First-principles data

When Na2Al2SSe3 (C2) is calculated with PET-OMAD-S (machine-learned potential), the bulk modulus B is 30 GPa.

We ran DFT-PBEsol on Cs2TiCl4Br2 (C2/m) and found that its formation enthalpy is -1.83 eV/atom.

We ran DFT-r2SCAN on Nb3Ru (Pm-3n) and found that its ρ_calc is 9.281 g/cm3, its average distance from each atom to its closest neighbor is 2.647 Å, its lattice parameter along the a axis is 5.141 Å and its shortest Ru nearest-neighbor distance is 2.874 Å.

We ran DFT-r2SCAN on Ti3PtCo2 (P4/mmm) (remark: doubtful) and found that its formation enthalpy is -0.56 eV/atom.

We ran DFT-r2SCAN on Ti3CoRh2 (P4/mmm) (remark: doubtful) and found that its magnetic moment per atom is 0.03 μB per atom.

We ran DFT-HSE06 on CsRbMg2Bi2 (P4mm) and found that its calculated bandgap is 0.90 eV.

We ran DFT-HSE06 on Sn6SiC (P3m1) (ε_biax = +0.75% in the (0001) plane) and found that its calculated bandgap is 0.00 eV.

We ran HISS on CoPtSi4 (P4/mmm) (remark: doubtful: the cell and its end members may not have kept one structure) and found that its CoSi2–PtSi2 mixing energy (Fm-3m endmembers as reference) is -27.25 meV atom⁻¹.